First-principles data

[r²SCAN on r²SCAN+rVV10 geometries] rhenium-doped 2H-WSe2 (P63/mmc) at a doping level of 3.2×10²⁰ atoms/cm³ (2% W-site substitution), bulk layered crystal, periodic array of neutral dopants, at the undoped r2SCAN+rVV10 lattice, site symmetry mm2, no spin-orbit coupling (remark: not checked against measurements; another form is close in energy, and other methods may prefer it): calculated average energy above E_v of the dopant-induced gap band in the majority-spin channel = 0.84 eV, calculated offset from the valence band maximum to the bottom of the majority-spin in-gap dopant band = 0.78 eV, calculated majority-spin in-gap impurity band maximum above the valence band edge = 0.87 eV, electron filling of the in-gap majority-spin dopant band = 100 %, fraction of the majority-spin in-gap impurity band localized on Re = 31 %, percentage of the dopant-induced majority-spin band in the gap residing on the atoms next to rhenium = 13 %
[HISS] wurtzite GaN (P63mc), Li on Ga's site next to Mg on Ga's site, net spin 1 μB at charge 0 and 2 μB at charge -1, in a metastable form at charge -1: mass-weighted structural difference ΔQ = (Σ m_i ΔR_i²)^½ between charge states 0 and -1 = 3.32 amu^½ Å, maximum atomic displacement between charge states 0 and -1 = 0.33 Å
[r²SCAN on HSE06 geometries] 4H-silicon carbide, Ag_i, 4H polytype, charge 0, spin 1/2, about Cs symmetry, nucleus: C with 4 Si at 1.87 to 1.96 Å and 1 Ag at 2.30 Å, 1.96 Å from the atom with the most spin, mean of 2 alike (remark: this charge is never the stable one; in a test radical the isotropic part was over 25% off the all-electron value): isotropic ¹³C hyperfine coupling constant = 31.6 MHz, ¹³C anisotropic hyperfine parameter b (A∥ = a + 2b) = 3.62 MHz
[ωB97M-V//ωB97X-D3(BJ)] gaseous As(SMe)3, name: tris(methanethiolato)arsine: As 4p contribution to the orbital occupied by the extra electron at the optimized anion geometry = 49 %, S 3p contribution to the orbital occupied by the extra electron at the optimized anion geometry = 38 %, r_rms (added-electron orbital, anion at its optimized geometry) = 2.4 Å